Simulation summary

unsupported 6-cation-layer (100) slab cleaved from ferroelectric o-Hf₀.₅Zr₀.₅O₂ (Pca21), polar axis c, Hf and Zr in alternate planes, 1×2 cell, bare, doped with 1 Ge for Hf per 51 Å² cell, dopants in the second cation layer at the face with the lower vacuum level before doping
functional: one-shot HSE06 on r2SCAN+rVV10 orbitals and geometries
remark: the same calculation in r2SCAN+rVV10 missed its lab check; includes the doped film's leaving its phase with the dopants in the middle
segregation energy from the film's middle (negative if favorable): -0.085 eV per Ge

free-standing (101) slab of tetragonal (P42/nmc) ZrO₂ with 6 cation layers, indexed on a 3.6 × 3.6 × 5.2 Å cell, bare, doped with 1 Ge for Zr per 45 Å² cell, dopants in the outermost cation layer
functional: one-shot HSE06 on r2SCAN+rVV10 orbitals and geometries
remark: the same calculation in r2SCAN+rVV10 missed its lab check
segregation energy from the film's middle (negative if favorable): 0.011 eV per Ge